RPBE at r2SCAN's lattice gives N on B's site in BN [F-43m] (charge -1, Cs symmetry, atom: the defect's N, with 2 N as neighbours) a largest wavenumber from the one-atom partial Hessian (rest of the lattice frozen) of 786 cm-1.

RPBE predicts that interphase-boundary diffusion of N along coincidence-matched Ir(111)/O-terminated α-quartz SiO2(0001) (periodic interface cell with 13:4 surface cells, 13.9° between the lattices, SiO2 strain -0.4% × -0.4%) (remark: the same calculation in r2SCAN missed its lab check; an idealized interface; some host atoms leave their sites in the lowest form) has an activation energy for diffusion along [-101] (including any defect formation energy) of 1.66 eV, an activation energy for diffusion along [1-21] (including any defect formation energy) of 1.66 eV, a minimum activation energy over directions, referenced to bulk diffusion of -0.35 eV and a Q_gb,min − Q_bulk + E_seg of -2.23 eV.